Computed values

With PET-OMAD-S (machine-learned potential), we obtain for thenardite (Na2SO4) (biaxial ε∥ = +3%, (001) plane) an elastic strain energy of 5.439 meV atom⁻¹ and a mean biaxial stress (tension positive) of 2.059 GPa. Calculations on SnSi2O6 (C2) with GGA-PBEsol yield a volume per atom of 14.1 Å3/atom. Calculations on InBNP (P3m1) with GGA-PBEsol yield an elastic stiffness c44 of 48.91 GPa, a Poisson's ratio (Voigt–Reuss–Hill average) of 0.263, a vL (polycrystal) of 6.787 km s⁻¹, a transverse wave speed cT in a polycrystalline solid of 3.848 km s⁻¹ and an elastic-constant Debye temperature TD of 532.2 K. With PET-OMat-S (machine-learned potential), we obtain for CeYCo4Si4 (C2/m) (+1% biaxial strain in the (001) plane) a volume per atom of 15.1 Å3/atom. With HSE06@PBE, we obtain for a sheet of Bi2S3 (on the lattice of Bi2Se3) a computed bandgap energy of 1.41 eV. Calculations on NaLiCo2O4 (P2/m) with GGA-PBE yield a lattice constant a of 5.018 angstrom, a b of 2.893 angstrom, a c of 5.244 angstrom, a theoretical density of 4.876 g/cc, a mean NN distance of 2.008 angstrom and a lattice angle β of the conventional cell of 108.7 °. With GGA-PBEsol, we obtain for GaAlO3 (R3c) (-1.5% biaxial strain in the (10-10) plane) a c of 13.00 angstrom, a theoretical density of 5.376 g/cc, a mean NN distance of 1.869 angstrom, a shortest Al nearest-neighbour distance of 1.851 angstrom, a longest Al bond length in the first coordination shell of 1.974 angstrom and a strain perpendicular to the (10-10) plane of 1.094 %. With GGA-PBEsol, we obtain for Nb3MoO8 (Cmmm) (biaxial ε∥ = -3%, (100) plane) (remark: doubtful: it relaxed to a cell whose proportions differ from the given one's by over 8%) a magnetization M of 0.07 μB per atom.